Simulation summary

Crystal & Method & Splitting between the lowest and next conduction bands at the conduction band minimum [eV] & Smallest separation ΔE$_{min}$ to the next band for near-edge hole states [eV] & Smallest principal effective mass of holes [m_0] & Maximum eigenvalue of the hole effective-mass tensor [m_0] & abs(E$_{v}$↑ − E$_{v}$↓) [eV] & Energy separation between the highest and second-highest valence bands at the VBM k-point [eV] \\
\hline
tetragonal AgI & r2SCAN+rVV10 & 2.68 & 0.00 & 0.69 & 0.85 & 0.00 & 0.00 \\